Calculations on gaseous HONO (name: nitrous acid) with ωB97X-D3(BJ) yield a net Hirshfeld charge on the OH fragment of 0.04 e, a Hirshfeld charge of the nitrogen atom of 0.10 e and a charge from Hirshfeld population analysis on the O atom with no H attached of -0.13 e.
Calculations on gaseous C2F5CH2OH (name: 2,2,3,3,3-pentafluoro-1-propanol) with ωB97X-D3(BJ) yield a net Hirshfeld charge on the OH fragment of -0.04 e, a net Hirshfeld charge on the CH2 fragment of 0.10 e, a lowest partial atomic charge (Hirshfeld) of any carbon not bound to hydrogen of 0.09 e, a maximum partial charge (Hirshfeld) on one C with no bonded H neighbors of 0.20 e, a min. signed Hirshfeld charge on one F atom of -0.08 e and a most positive stockholder (Hirshfeld) charge of any F atom of -0.07 e.